Calculated properties

## trigonal Ba2OsO6 (#164)
hybrid DFT (HSE06) results
calculated minimum vertical band gap: 2.285 eV

## Ba3PtN (Pm-3m)
PET-OMAD-S (machine-learned potential) results
lowest zone-center optical phonon frequency (negative if imaginary): -165.1 cm-1

## rhombohedral BaCaBiBr (#166)
DFT (r2SCAN) results
static dielectric constant: 11

## Mo3SSe3Te2 (P3m1)
rVV10 results
second-order elastic constant C33: 47.14 GPa
second-order elastic constant C44: 1.77 GPa
Poisson's ratio from the Hill-averaged bulk and shear moduli: 0.329